First-principles data

[GGA-PBE] Cd₂HfSnO₆ in I4/m, no. 87: volume per atom = 13 Å³/atom
[r²SCAN] Li₅In₄ in P-3m1, no. 164: volume per atom = 19 Å³/atom